| Formula | Case | Functional | Remark | ΔE_elec of reaction [eV] | Free energy of reaction, ΔGr, at 200 °C and a partial pressure of 1 bar for each gas [eV] | Free energy of reaction, ΔGr, at 300 °C and a partial pressure of 1 bar for each gas [eV] | Free energy of reaction, ΔGr, at 400 °C and a partial pressure of 1 bar for each gas [eV] |
|---|---|---|---|---|---|---|---|
| reaction CoCp(CO)2(g) + 2 SiH3CH3(g) → CoSi2(s) + C2H4(g) + 5/2 C2H2(g) + 2 CO(g) + 4 H2(g) | - | RPBE//rev-vdW-DF2 | this method missed its lab check, putting depositions too far uphill | 6.85 | 2.11 | 1.25 | 0.39 |
| the reaction Ta((CH3)3CN)(N(CH3)2)3(g) + 2 SiH3CH3(g) → TaSi2(s) + CH3C(CH2)CH3(g) + 1/3 CH3CHCH2(g) + 3 CH3NCH2(g) + HCN(g) + 13/2 H2(g) | - | RPBE//rev-vdW-DF2 | this method missed its lab check, putting depositions too far uphill | 5.93 | -0.79 | -1.96 | -3.13 |
| reaction IrH(CO)4(g) → Ir(s) + 7/4 C(s) + 2 CO2(g) + 1/4 CH4(g) | - | RPBE//rev-vdW-DF2 | this method missed its lab check, putting depositions too far uphill | -2.00 | -2.26 | -2.33 | -2.40 |
| reaction Ir(cod)Cp(g) + 1/2 chd(g) → Ir(s) + cod(g) + 1/2 C6H6(g) + CpH(g) | chd: 1,3-cyclohexadiene, cod: 1,5-cyclooctadiene | optB88-vdW//rev-vdW-DF2 | this method missed its lab check, putting depositions too far uphill | -0.34 | -1.29 | -1.47 | -1.66 |
| the reaction MoCp(CO)2(NO)(g) + 2/3 CH3CH2OH(g) → Mo(s) + 5/6 CpH(g) + 1/6 CH2CHCCH(g) + 2/3 CH3CHO(g) + 3/2 CO2(g) + 2/3 HCN(g) + 1/6 N2(g) | - | RPBE//rev-vdW-DF2 | this method missed its lab check, putting depositions too far uphill | 0.06 | -1.67 | -2.00 | -2.32 |
| the reaction Pt(MeCp)(CH3)3(g) + SiH3CH3(g) → PtSi(s) + cyclo[C(CH2)CHCHCHCH](g) + 2 C2H4(g) + 4 H2(g) | - | RPBE//rev-vdW-DF2 | this method missed its lab check, putting depositions too far uphill | 0.93 | -2.60 | -3.20 | -3.80 |
| the reaction Cu(dmap)2(g) + 4 AlH3(N(CH3)3)(g) → CuAl2(s) + 2 AlH2(dmap)(g) + 4 N(CH3)3(g) + 4 H2(g) | dmap: 1-dimethylamino-2-propoxide | r2SCAN+rVV10//rev-vdW-DF2 | this method missed its lab check, putting depositions too far uphill | -3.28 | -6.54 | -7.16 | -7.80 |
| reaction Rh(cod)Cp(g) + 1/4 CH3OH(g) → Rh(s) + cod(g) + CpH(g) + 1/4 CO(g) | cod: 1,5-cyclooctadiene | RPBE//rev-vdW-DF2 | this method missed its lab check, putting depositions too far uphill | 0.32 | -0.64 | -0.83 | -1.02 |